Calculated properties

monoclinic CsKSnTe3 (space group P2_1/c, #14), temperature: 300, mass of: K, mass: 132.9 / Boltzmann equation in PET-MAD, on a structure that the potential relaxed and DFT didn't, with K's mass set to 132.9 / mean width of the phonons, as a share of their frequency, at 300 K by the Boltzmann equation in a learned potential, with one element's mass changed 9.07 %
orthorhombic TlAuS (space group Pbca, #61), temperature: 300, mass of: S, mass: 79.0 / Boltzmann equation in PET-MAD, on a structure that the potential relaxed and DFT didn't, with S's mass set to 79 / mean width of the phonons, as a share of their frequency, at 300 K by the Boltzmann equation in a learned potential, with one element's mass changed 9.00 %